r2SCAN + T-matrix and Boltzmann transport run on beta-Si₃N₄, substitutional Zn impurity at the Si site, charge q = 0, 2S = 2, n_def = 1×10²⁰ cm⁻³, direction-averaged (remark: this method missed its lab check; leaves out scattering by the defect's spin or reorientation; may not be converged in the phonon mesh; this method makes the pure crystal's conductivity far too high; the force constants are rough; sensitive to a small gap between the defect's levels) finished: phonon thermal conductivity at 200 K = 93.4 W m⁻¹ K⁻¹, phonon thermal conductivity at 400 K = 54.3 W m⁻¹ K⁻¹, phonon thermal conductivity at 600 K = 40.5 W m⁻¹ K⁻¹
rev-vdW-DF2 run on Ni(tmeda)Cl2 adsorbed on Al/Ni-terminated NiAl(110) precovered with 3.0 CH3CH(CH2)CH3 per nm², 1.64 nm² cell, tmeda: tetramethylethylenediamine (remark: this method missed its lab check on clean surfaces) finished: ΔE_ads (negative for stable adsorption) = -1.24 eV, adsorption energy penalty vs. the clean surface (positive = weaker binding) = 0.37 eV
DFT-HSE06 run on α-Al2O3 (R-3c), interstitial Ni, charge -1, spin 1/2, about C1 symmetry, nucleus: Al with 5 O at 1.79 to 2.15 Å and 1 Ni at 2.18 Å, 2.18 Å from the atom with the most spin (remark: this charge is never the stable one; the isotropic part lacks core polarization) finished: isotropic ²⁷Al HFCC = 117 MHz, b(²⁷Al) = (A∥ − A_iso)/2 = 2.83 MHz
TASK on r2SCAN geometries run on F-43m GaSb containing 2.7×10²⁰ cm⁻³ of Se_Sb defects (1.56% of Sb sites), periodically repeated neutral impurity, at the pure host's r2SCAN+rVV10 lattice constants, SOC not included (remark: the same calculation in HSE06 missed its lab check) finished: theoretical doping-induced band gap change between the host-like band edges = -0.208 eV
rev-vdW-DF2 run on surface reaction MoBr₄* + SiI₃* → MoBr₃* + SiBrI₃* on the Si-terminated (101̄1) surface of hexagonal MoSi₂ (remark: this method puts whole depositions too far uphill; the surface itself rearranges; an adsorbate has partly split) finished: energy of reaction with all species adsorbed separately = 1.06 eV
r2SCAN molecular dynamics run on chlorinated monoclinic HfO₂(1̄11) with 2.3 terminal Cl per nm² and 6.9 bridging Cl per nm², recoil ejection of HfCl from the surface, single trajectory, E_recoil = 22.87 eV, HfCl with its bridging ligands kicked collectively along the outward normal, 4 Hf–O + 2 Hf–Cl + 2 Cl–Hf bonds to the surface, Hf depth 2.16 Å below the top atom, cell area 1.31 nm², 0 K (remark: may be off, as the trajectory didn't conserve energy well) finished: ΔE_pot(t = 113.14 fs) = 14.08 eV, ΔE_pot(t = 149.85 fs) = 14.24 eV, ΔE_pot(t = 191.74 fs) = 15.65 eV, ΔE_pot(t = 234.13 fs) = 13.77 eV, ΔE_pot(t = 273.16 fs) = 12.50 eV, ΔE_pot(t = 316.35 fs) = 13.79 eV
HSE06-D3(BJ)//r2SCAN+rVV10 with a ωB97M-V cluster correction run on Si(100)-(2×1):H with one H per dimer atom, etch step (*Si)2SiI2 + HI(g) → (*Si)SiI3 + *SiH (HI breaking the Si-Si back bond; once the site has reacted with 1 HI), 1.18 nm² slab model (remark: not checked against measurements) finished: E_ads of the reactant (negative if bound) = -0.22 eV, E_rxn (product minus isolated reactants) = -0.62 eV
HSE06 on r2SCAN geometries run on amorphous Ga-Zn-O with Ga:Zn = 1:1, O atom (bonded to 1 Ga and 2 Zn at 1.84 to 1.92 Å), melt-quench model no. 6, without defects (remark: such values missed their lab check; a learned potential made the glass) finished: nuclear quadrupole coupling constant C_Q of ¹⁷O = 5.16 MHz
DFT-HSE06 run on a Si vacancy with added H near the interface of nitrided SiO2 on 4H-SiC(11-20), 2.2 Å into the 4H-SiC from interface 1 (remark: one site in one model; a metastable level; the passivant doesn't stay bonded at the defect; the defect moves or rebonds away from this site; includes a wider rearrangement of the stack; its depth differs with its charge; a broken-symmetry spin state; this method missed its lab check) finished: +1/0 CTL referenced to the 4H-SiC VBM = 0.61 eV
DFT-PBEsol run on individual S atom on the (100) surface of Ta (remark: the same calculation in r2SCAN+rVV10 missed its lab check on barriers) finished: lowest hopping diffusion barrier = 1.491 eV
DFT-r2SCAN run on TiSi2 (Cmcm), Mg migration by the interstitial mechanism, axes a < c < b (remark: not checked against measurements) finished: Em along [100] = 1.32 eV, activation energy for migration within the (010) plane = 1.41 eV, migration barrier in all three dimensions = 1.86 eV, solution energy at the highest saddle point, relative to bulk Mg = 6.15 eV
harmonic transition-state theory on rev-vdW-DF2 run on reaction Ru(hfac)2(CO)2* + O* → Ru(CF3C(O)CC(CF3)O)(hfac)(CO)2* + OH* on Ru(0001) precovered with 5.0 O per nm², 1.59 nm² cell, hfac: hexafluoroacetylacetonate (remark: this method missed its lab check on clean surfaces' barriers; may be too fast, as any rise to the separated fragments isn't counted) finished: log10 of the site-normalized forward rate constant in s⁻¹ at unit coverages, 200 °C = -6.2, log10 of the site-normalized forward rate constant in s⁻¹ at unit coverages, 300 °C = -2.8, log10 of the site-normalized forward rate constant in s⁻¹ at unit coverages, 400 °C = -0.4
r2SCAN+rVV10 run on α-cristobalite SiO₂(101) with a single-silanol density of 4.9 nm⁻², band of the symmetric C-H stretch of CH3 bonded to C (2 modes per cell) at the reacting site after the step O-H* + Hf(MeCp)2Me(OMe) → O-Hf(MeCp)2Me* + MeOH, A_cell = 1.6 nm² (remark: such values missed their lab check in r2SCAN+rVV10; the product may have lower forms) finished: harmonic wavenumber of the lowest mode in the band = 3011 cm⁻¹, highest harmonic normal-mode frequency within the band = 3016 cm⁻¹
a collision-limit estimate on CCSD(T)//PBE0-D3(BJ) run on gas-phase reaction Cu(thd) → Cu + thd, thd: 2,2,6,6-tetramethyl-3,5-heptanedionato (remark: not checked against measurements; the program warned about an electronic state) finished: log10 of an upper bound on the high-pressure rate constant in s⁻¹ at 200 °C = -21.9, log10 of an upper bound on the high-pressure rate constant in s⁻¹ at 300 °C = -14.9, log10 of an upper bound on the high-pressure rate constant in s⁻¹ at 400 °C = -10.0
DFT-HSE06 run on rhombohedral AlLaO₃ (R3̄c), substitutional Fe impurity at the Al site, μ_tot(q = +2) = 3 μB, μ_tot(q = +1) = 2 μB (remark: the spin is unsure; such energies were too low in their lab check) finished: vertical emission energy for radiative capture of an electron by the defect in charge state +2 = 3.84 eV, E_opt (vertical), electron photoionization to the conduction band from charge +1 = 5.31 eV, vertical transition energy for radiative hole capture, initial charge state +1 = 0.16 eV, vertical photoionization energy for hole emission from charge state +2 = 1.63 eV
RPBE on r2SCAN geometries run on WC (P-6m2), V migration by the interstitial mechanism (remark: not checked against measurements) finished: activation energy for migration within the (001) plane = 2.20 eV, migration barrier in all three dimensions = 3.11 eV, solution energy at the highest saddle point, relative to bulk V = 10.42 eV
PBE0-D3(BJ) on r2SCAN+rVV10 geometries run on amorphous MgAl2O4, one Ne atom, at one cell's bottleneck, in a ring of 2 Al, 2 Mg and 4 O atoms, centred 1.86 Å from the nearest atom of the undisturbed glass, closest contact Ne to Al 2.13 Å (remark: not checked against measurements; a learned potential made the glass) finished: permeation activation energy EP (maximum along the most favorable pathway through the glass, measured from the free gas) = 2.43 eV, bottleneck energy of the easiest diffusion path through the glass, relative to the most stable site = 2.26 eV
LC-ωPBE-D3(BJ)/SMD//B3LYP-D4 run on reaction Si(SiH₃)F₂-SiH₃ + F⁻ (Si-Si cleavage, aqueous, Si cluster model), microsolvated with 1 extra H2O, 1 mol·L⁻¹ etchant, associative (via adduct) (remark: this method missed its lab check; with so few waters the separated reactants lie too high, so the etchant seems too reactive) finished: ΔGRC relative to isolated reactants (T = 25 °C) = 29.7 kJ/mol, Gibbs free energy at 25 °C of adduct intermediate Int1 referenced to the infinitely separated reactants = -48.0 kJ/mol, Gibbs free energy of the second intermediate (bond cleaved, new group on the central atom) relative to the separated reactants at 25 °C = 31.1 kJ/mol, Gibbs free energy of the product complex relative to the separated reactants at 25 °C = -149.4 kJ/mol
PBEsol + non-self-consistent spin-orbit coupling on rescaled r2SCAN geometries run on hexagonal molybdenum phosphide (MoP) (P6̄m2), freestanding 1.13-nm-thick (112̄0)-oriented thin film, 7 atomic planes, ordered array of 5.6 F adatoms per nm² on the upper surface, at 300 K, current flow in the [11̄00] direction (remark: not checked against measurements; functionals differ widely on its moments) finished: conductance per unit width in the ballistic limit = 3.09 G₀/nm, area-specific ballistic conductance G_bal/A = 0.213 ×10¹⁵ S/m², bulk-normalized ballistic conductance per area = 0.344, conductivity normalised by its bulk value at the same constant τ = 0.0879, ballistic conductance relative to the clean film along the same crystal direction = 0.906
HSE06 ΔSCF on r2SCAN+rVV10 geometries run on surface-hydroxylated m-ZrO₂(1̄11) (4.5 OH_br/nm²), surface Zr atom (bonded to 6 O; 1.4 Å below the adsorbate-free surface's top heavy atom) beside intact adsorbed acetone, 0.75 nm⁻² coverage (remark: its lab check passed, but had no case like this; its calibration, in a metal, may not carry over; a bond of the surface opens; less sure for a transition metal in a compound) finished: Zr 3d5/2 core-level binding energy (CLBE, from the surface's pre-adsorption vacuum level, aligned to one measured peak) = 186.54 eV
DFT-r2SCAN run on Ga vacancy (V_Ga) near the heterojunction of pseudomorphic Al₀.₅Ga₀.₅N with GaN(0001), 1.0 Å deep in Al₀.₅Ga₀.₅N, from interface 2 (N-polar (0001̄) GaN against Al₀.₅Ga₀.₅N), 4-fold N coordinated (remark: one site in one model; the defect moves or rebonds away from this site; a broken-symmetry spin state; the same calculation in HSE06 missed its lab check) finished: effective correlation energy U (negative for negative-U behavior), charge state +2 = -0.86 eV, effective correlation energy U (negative for negative-U behavior), charge state +1 = 0.52 eV
DFT-HSE06 run on hafnium zirconium oxide (HfZrO₄) (Pc), substitutional S impurity at the O site, polar orthorhombic phase, Hf and Zr in alternate (001) planes, charge +1, spin 1/2, on the O site with 2 Hf and 1 Zr at a mean 2.11 Å, about C1 symmetry, nucleus: O with 2 Zr at 2.05 to 2.14 Å and 1 Hf at 2.14 Å, 3.02 Å from the atom with the most spin (remark: this charge is never the stable one) finished: Np↑ − Np↓ in the atom's PAW sphere = 0.015 electrons
DFT-r2SCAN run on a-In–Ga–Zn–O with cation ratio In:Ga:Zn = 2:1:3, O atom (bonded to 2 In, 1 Ga and 1 Zn at 1.85 to 2.35 Å), melt-quench model no. 4, without defects (remark: such values missed their lab check; a learned potential made the glass) finished: nuclear quadrupole coupling constant C_Q of ¹⁷O = 3.06 MHz, quadrupolar asymmetry parameter ηQ = 0.41
LAK on r2SCAN geometries run on amorphous In-Ga-O with In:Ga = 1:1, O atom (bonded to 3 In and 1 Ga; 3.12 Å from the defect) at interstitial H (charge +1; as a hydroxyl; nearest metals Ga at 2.4 Å, Ga at 2.5 Å, In at 2.6 Å, In at 2.6 Å and In at 2.7 Å) (remark: such values missed their lab check; a learned potential made the glass) finished: nuclear quadrupole coupling constant C_Q of ¹⁷O = -2.92 MHz